{"compound": "Sb2Te3", "system": "recoiling Sb atom, tetradymite structure, bonded to 6 Te, 140-atom cell at 0 K, at r2SCAN+rVV10's lattice, kicked about 3° off [11-20], 43° from pointing at a bonded neighbour, on a line that passes 0.2 Å from the Sb atom 4.3 Å ahead", "method": "r2SCAN molecular dynamics", "remark": "not checked against measurements; an atom ends near the limit at which its site counts as vacant", "TDE for Frenkel pair production (PKA or any other atom) [eV]": 7.24}
{"compound": "AlF3", "system": "fluorine recoil atom, α-AlF3, 2 Al neighbours, 176-atom supercell at 0 K, PKA direction [0.86 0.14 -1 0.32], 29° from the closest bond direction, impact parameter 0.9 Å with the Al atom 1.6 Å ahead", "method": "r2SCAN molecular dynamics", "remark": "not checked against measurements", "threshold displacement energy for any permanent damage [eV]": 28.4, "TDE for Frenkel pair production (PKA or any other atom) [eV]": 28.4}
{"compound": "ordered In0.5Ga0.5As", "system": "gallium recoil atom, CuAu-ordered zinc blende, PKA bonded to 4 As, 144-atom supercell, 0 K, recoil along [0.79 -1 -0.08], 30° from the nearest bond direction, impact parameter 0.6 Å to the Ga atom 4.1 Å ahead", "method": "r2SCAN molecular dynamics", "remark": "not checked against measurements", "threshold displacement energy for any permanent damage [eV]": 12.5, "TDE for Frenkel pair production (PKA or any other atom) [eV]": 12.5}
{"compound": "Si3N4", "system": "nitrogen recoil atom, β-Si3N4 lattice, threefold-axis site, 3 Si nearest neighbours, 182-atom supercell, 0 K, displacement direction [-0.96 1 -0.04 0.97], 15° from the closest bond direction, line passing 0.5 Å from the Si atom 1.7 Å ahead", "method": "r2SCAN molecular dynamics", "remark": "not checked against measurements", "threshold displacement energy for any permanent damage [eV]": 41.0, "TDE for Frenkel pair production (PKA or any other atom) [eV]": 41.0}
{"compound": "SiO2", "system": "silicon recoil atom, α-quartz type, 4-fold O coordination, 180 atoms per supercell, 0 K, knock-on about 3° off [0001], at 42° to the vector to a bonded atom, aimed 0.9 Å wide of the O atom 4.3 Å downrange", "method": "r2SCAN molecular dynamics", "remark": "this method missed its lab check in oxides; a lower window of damage may have been missed", "threshold displacement energy for any permanent damage [eV]": 44.8, "TDE for Frenkel pair production (PKA or any other atom) [eV]": 44.8}
{"compound": "AlSb", "space_group": "F-43m, No. 216", "system": "aluminum recoil atom, primary knock-on atom with 4 bonds to antimony, 0 K simulation cell of 144 atoms, launched roughly 3° off [100] and 53° from head-on toward a bonded neighbor, launch line passing 2.0 Å from the antimony atom 4.7 Å ahead", "method": "r2SCAN molecular dynamics", "remark": "not checked against measurements", "threshold displacement energy for any permanent damage [eV]": 13.7, "TDE for Frenkel pair production (PKA or any other atom) [eV]": 13.7}